| crystal | symmetry | method | result |
|---|---|---|---|
| C8H9N3O | P-1 | r2SCAN+rVV10 | electron occupation of the 2p subshell per carbon atom 2.6; mean energy of the filled carbon 2p states measured from the valence band edge -5.65 eV; electron occupation of the 1s subshell per hydrogen atom 0.6; mean energy of the filled hydrogen 1s states measured from the valence band edge -5.80 eV; electron occupation of the 2p subshell per oxygen atom 4.7; mean energy of the filled oxygen 2p states measured from the valence band edge -3.74 eV |
| CoMgTeO6 | P-31c | r2SCAN+U | electron occupation of the 3d subshell per cobalt atom 6.9; mean energy of the filled cobalt 3d states measured from the valence band edge -3.55 eV; electron occupation of the 5s subshell per tellurium atom 0.7; mean energy of the filled tellurium 5s states measured from the valence band edge -9.41 eV; electron occupation of the 5p subshell per tellurium atom 1.2; mean energy of the filled tellurium 5p states measured from the valence band edge -5.44 eV |
| ScMgHfAg | P4mm | r2SCAN meta-GGA | electron occupation of the 3d subshell per scandium atom 1.9; centre of gravity of the occupied Sc 3d states with respect to the Fermi energy -0.96 eV; electron occupation of the 5d subshell per hafnium atom 3.3; centre of gravity of the occupied Hf 5d states with respect to the Fermi energy -0.99 eV; electron occupation of the 4d subshell per silver atom 9.8; centre of gravity of the occupied Ag 4d states with respect to the Fermi energy -5.06 eV |
| C14H12ClNO3 | P-1 | r2SCAN+rVV10 | electron occupation of the 2p subshell per nitrogen atom 3.6; mean energy of the filled nitrogen 2p states measured from the valence band edge -5.92 eV; electron occupation of the 3p subshell per chlorine atom 5.1; mean energy of the filled chlorine 3p states measured from the valence band edge -3.22 eV |
| AgMoO6As | P212121 | r2SCAN meta-GGA | electron occupation of the 4p subshell per arsenic atom 1.1; mean energy of the filled arsenic 4p states measured from the valence band edge -5.40 eV; electron occupation of the 2p subshell per oxygen atom 4.8; mean energy of the filled oxygen 2p states measured from the valence band edge -3.12 eV |
| copper indium titanium sulfide Cu3InTiS4 | P21/m | r2SCAN meta-GGA | electron occupation of the 3d subshell per copper atom 9.7; mean energy of the filled copper 3d states measured from the valence band edge -2.31 eV; electron occupation of the 5s subshell per indium atom 1.9; mean energy of the filled indium 5s states measured from the valence band edge -3.11 eV; electron occupation of the 5p subshell per indium atom 0.9; electron occupation of the 3d subshell per titanium atom 2.8 |
| RaGe7P12 | R-3 | r2SCAN meta-GGA | electron occupation of the 4s subshell per germanium atom 1.3; mean energy of the filled germanium 4s states measured from the valence band edge -9.35 eV; electron occupation of the 4p subshell per germanium atom 2.5; mean energy of the filled germanium 4p states measured from the valence band edge -4.73 eV; electron occupation of the 3p subshell per phosphorus atom 3.6; mean energy of the filled phosphorus 3p states measured from the valence band edge -3.44 eV |
| CrSiF6 | P-1 | r2SCAN+U | electron occupation of the 3d subshell per chromium atom 4.2; mean energy of the filled chromium 3d states measured from the valence band edge -1.56 eV; electron occupation of the 3p subshell per silicon atom 0.6; mean energy of the filled silicon 3p states measured from the valence band edge -8.75 eV; electron occupation of the 2p subshell per fluorine atom 5.6; mean energy of the filled fluorine 2p states measured from the valence band edge -6.47 eV |
| K2BiInS4 | P2/m | r2SCAN+rVV10 | electron occupation of the 3p subshell per potassium atom 6.0; mean energy of the filled potassium 3p states measured from the valence band edge -13.34 eV; electron occupation of the 6s subshell per bismuth atom 2.0; mean energy of the filled bismuth 6s states measured from the valence band edge -9.44 eV; electron occupation of the 6p subshell per bismuth atom 2.1; electron occupation of the 5s subshell per indium atom 0.9 |
| Sr3EuIrO6 | R-3c | r2SCAN meta-GGA | electron occupation of the 5d subshell per europium atom 1.2; mean energy of the filled europium 5d states measured from the valence band edge -3.88 eV; electron occupation of the 4f subshell per europium atom 6.4; mean energy of the filled europium 4f states measured from the valence band edge -0.95 eV; electron occupation of the 5d subshell per iridium atom 7.0; mean energy of the filled iridium 5d states measured from the valence band edge -2.90 eV |
| silver magnesium indium telluride Ag2MgInTe4 | I-4 | r2SCAN+rVV10 | electron occupation of the 4d subshell per silver atom 9.8; centre of gravity of the occupied Ag 4d states with respect to the Fermi energy -3.76 eV; electron occupation of the 5s subshell per indium atom 1.1; centre of gravity of the occupied In 5s states with respect to the Fermi energy -5.92 eV; electron occupation of the 5p subshell per indium atom 1.7; electron occupation of the 5s subshell per tellurium atom 1.8 |
| PdN2F3 | C2/m | r2SCAN+rVV10 | electron occupation of the 4d subshell per palladium atom 7.9; mean energy of the filled palladium 4d states measured from the valence band edge -3.33 eV; electron occupation of the 2p subshell per nitrogen atom 3.0; mean energy of the filled nitrogen 2p states measured from the valence band edge -6.19 eV; electron occupation of the 2p subshell per fluorine atom 5.6; mean energy of the filled fluorine 2p states measured from the valence band edge -3.72 eV |
| Ac2Au4ZnSi3 | P-4m2 | r2SCAN meta-GGA | electron occupation of the 6d subshell per actinium atom 2.5; centre of gravity of the occupied Ac 6d states with respect to the Fermi energy -3.15 eV; electron occupation of the 5f subshell per actinium atom 0.5; centre of gravity of the occupied Ac 5f states with respect to the Fermi energy -3.60 eV; electron occupation of the 5d subshell per gold atom 9.5; centre of gravity of the occupied Au 5d states with respect to the Fermi energy -5.42 eV |
| Y4SiSeS2 | P2/m | r2SCAN meta-GGA | electron occupation of the 4d subshell per yttrium atom 2.1; electron occupation of the 3p subshell per silicon atom 3.2; centre of gravity of the occupied Si 3p states with respect to the Fermi energy -2.07 eV; electron occupation of the 4p subshell per selenium atom 4.6; centre of gravity of the occupied Se 4p states with respect to the Fermi energy -4.85 eV; electron occupation of the 3p subshell per sulfur atom 4.7 |
| Ni6GeTe2 | I4mm | r2SCAN meta-GGA | electron occupation of the 3d subshell per nickel atom 8.9; centre of gravity of the occupied Ni 3d states with respect to the Fermi energy -2.02 eV; electron occupation of the 4s subshell per germanium atom 1.5; centre of gravity of the occupied Ge 4s states with respect to the Fermi energy -10.15 eV; electron occupation of the 4p subshell per germanium atom 3.2; centre of gravity of the occupied Ge 4p states with respect to the Fermi energy -4.89 eV |
| calcium bismuth oxide CaBi2O4 | R3m | r2SCAN meta-GGA | electron occupation of the 6s subshell per bismuth atom 1.8; mean energy of the filled bismuth 6s states measured from the valence band edge -8.73 eV; electron occupation of the 6p subshell per bismuth atom 1.4; mean energy of the filled bismuth 6p states measured from the valence band edge -4.15 eV; electron occupation of the 2p subshell per oxygen atom 5.1; mean energy of the filled oxygen 2p states measured from the valence band edge -2.87 eV |
| Ga2YBO6 | C2/c | r2SCAN meta-GGA | electron occupation of the 2p subshell per boron atom 1.0; mean energy of the filled boron 2p states measured from the valence band edge -4.91 eV; electron occupation of the 2p subshell per oxygen atom 4.9; mean energy of the filled oxygen 2p states measured from the valence band edge -2.28 eV |
| scandium tin phosphide Sc6Sn2P | P-62m | r2SCAN meta-GGA | electron occupation of the 3d subshell per scandium atom 1.9; centre of gravity of the occupied Sc 3d states with respect to the Fermi energy -1.45 eV; electron occupation of the 5s subshell per tin atom 1.4; centre of gravity of the occupied Sn 5s states with respect to the Fermi energy -7.76 eV; electron occupation of the 5p subshell per tin atom 3.4; centre of gravity of the occupied Sn 5p states with respect to the Fermi energy -2.40 eV |
| ScVSi | Pnma | r2SCAN meta-GGA | electron occupation of the 3d subshell per scandium atom 1.9; centre of gravity of the occupied Sc 3d states with respect to the Fermi energy -1.81 eV; electron occupation of the 3d subshell per vanadium atom 3.9; centre of gravity of the occupied V 3d states with respect to the Fermi energy -1.63 eV; electron occupation of the 3p subshell per silicon atom 3.4; centre of gravity of the occupied Si 3p states with respect to the Fermi energy -2.75 eV |
| Cu2FeTi3S8 | R-3m | r2SCAN meta-GGA | electron occupation of the 3d subshell per copper atom 9.6; centre of gravity of the occupied Cu 3d states with respect to the Fermi energy -2.57 eV; electron occupation of the 3d subshell per iron atom 6.2; centre of gravity of the occupied Fe 3d states with respect to the Fermi energy -4.14 eV; electron occupation of the 3d subshell per titanium atom 2.6; centre of gravity of the occupied Ti 3d states with respect to the Fermi energy -3.48 eV |
| vanadium molybdenum gallium carbide V2Mo4Ga3C3 | C2/c | r2SCAN meta-GGA | electron occupation of the 4p subshell per gallium atom 2.2; centre of gravity of the occupied Ga 4p states with respect to the Fermi energy -3.65 eV; electron occupation of the 2p subshell per carbon atom 3.1; centre of gravity of the occupied C 2p states with respect to the Fermi energy -5.42 eV |
| Pd6PtZn2 | P42/mnm | r2SCAN meta-GGA | electron occupation of the 4d subshell per palladium atom 9.4; centre of gravity of the occupied Pd 4d states with respect to the Fermi energy -2.61 eV; electron occupation of the 5d subshell per platinum atom 9.2; centre of gravity of the occupied Pt 5d states with respect to the Fermi energy -2.88 eV; electron occupation of the 3d subshell per zinc atom 10; centre of gravity of the occupied Zn 3d states with respect to the Fermi energy -6.96 eV |
| Sc12FeIn3 | Cmmm | r2SCAN meta-GGA | electron occupation of the 3d subshell per scandium atom 1.9; centre of gravity of the occupied Sc 3d states with respect to the Fermi energy -1.09 eV; electron occupation of the 3d subshell per iron atom 6.5; centre of gravity of the occupied Fe 3d states with respect to the Fermi energy -2.87 eV; electron occupation of the 5s subshell per indium atom 1.3; centre of gravity of the occupied In 5s states with respect to the Fermi energy -5.88 eV |
| NpOSe | P4/nmm | r2SCAN meta-GGA | electron occupation of the 4p subshell per selenium atom 4.3; centre of gravity of the occupied Se 4p states with respect to the Fermi energy -2.26 eV |